Ba3Sc2O5F2 [I4/mmm], (001) surface, ending in F over Ba, from the bulk band edges by r²SCAN => ionisation energy 3.52 eV
tetragonal germanium dioxide (GeO₂) [P4₂/mnm], P diffusing interstitially, rutile, q=+3 by r²SCAN => three-dimensional migration energy 3.00 eV
(010)-oriented orthorhombic Ba₂O₃Sr surface [Fddd], outermost layer Ba2O3Sr, subsurface Ba2O3Sr, from the bulk band edges by r²SCAN => electron affinity 0.78 eV
monoclinic neodymium hydroxysulfate (Nd(SO₄)(OH)) [P2₁/c], Cl_O defect, 4e site at (0.24, 0.59, 0.04), most favorable growth conditions for the defect by r2SCAN with HSE06 band edges (remark: further charges may be stable) => defect formation enthalpy with the Fermi energy at midgap 1.97 eV